Computed values

| Formula | Space group | Case | Functional | Remark | Result |
|---|---|---|---|---|---|
| RbO2Cl | Cmcm | - | DFT-r2SCAN | - | lowest zone-centre optic mode frequency (negative when imaginary) 26.25 cm^-1; average high-frequency dielectric constant 2.453; n∞ (orientational average) 1.566 |
| Sr2Sc3InO8 | Cm | +1.5% biaxial strain in the (100) plane | r2SCAN+SOC | - | E(ε) − E(0) 4.793 meV per atom; average of the two in-plane principal stresses (tension taken as positive) 3.927 GPa |
| Ga4AsPSb2 | I-4 | - | DFT-HSE06 | - | calculated energy band gap 1.24 eV |
| Ca3SbBr3 | Pm-3m | - | DFT-PBEsol | - | harmonic mean of the directional hole effective masses 0.307 m_0; Hill-averaged shear modulus GH 20.90 GPa; VRH-averaged elastic modulus E 51.81 GPa; elastic stiffness c11 79.80 GPa; elastic stiffness c12 9.88 GPa; elastic stiffness c44 14.61 GPa |
| CdTi2O5 | Cmcm | - | DFT-r2SCAN | - | volume per atom 14.6 Å^3/atom |
| BaTiP2O8 | P-3m1 | - | DFT-PBEsol | without LO-TO splitting | ω_max(Γ) 1164 cm^-1 |
| SnSi2 | C2/m | - | PET-OMat-S (machine-learned potential) | - | enthalpy of formation 0.11 eV/atom |
| Cr2Ga | I4/mmm | - | DFT-PBEsol | without LO-TO splitting | ω_max(Γ) 367 cm^-1 |
| MgTiN2 | Pmmn | - | DFT-PBEsol | doubtful | average high-frequency dielectric constant 10.02; n∞ (orientational average) 3.165 |
| Ta2Co | I4/mcm | (110) in-plane biaxial strain of +2% | optB88-vdW | doubtful: the average over energy may be far from the value at the Fermi level itself, and can even change the other way | near-Fermi-level density of states (DOS, window half-width ≈ 0.2 eV) 0.872 states/eV per atom |
| Fe2Pd4CuPt | Cmmm | - | PBEsol+DMFT | - | largest local d moment surviving at long times in the paramagnet 2.982 μ_B; highest instantaneous on-site magnetic moment of the d electrons 3.085 μ_B |
| MoRh6Sn | P4/mmm | - | DFT-PBEsol | - | near-Fermi-level density of states (DOS, window half-width ≈ 0.2 eV) 0.662 states/eV per atom; Hill-averaged shear modulus GH 141.3 GPa; VRH-averaged elastic modulus E 359.7 GPa; elastic stiffness c11 459.3 GPa; elastic stiffness c12 126.6 GPa; elastic stiffness c13 194.0 GPa |
| Mo2IrZn | P4/mmm | lattice fixed to that of Fe2IrZn | AM05 | - | calculated energy band gap 0.00 eV |
| ordered Mg0.75Zn0.25O | Pmmm | - | DFT-r2SCAN | - | maximum distance from Mg to its first-shell neighbors 2.111 angstrom |
| ZrSi4C5 | I-4 | on the lattice of TiSi4C5 | DFT-HSE06 | - | lowest zone-centre optic mode frequency (negative when imaginary) 239.7 cm^-1 |
| Y2Ni2Te | P-6m2 | +2% biaxial strain in the (0001) plane, other dimensions held | DFT-r2SCAN | - | mean NN distance 2.778 angstrom; smallest first-neighbour distance of tellurium 3.218 angstrom; maximum distance from Te to its first-shell neighbors 3.218 angstrom |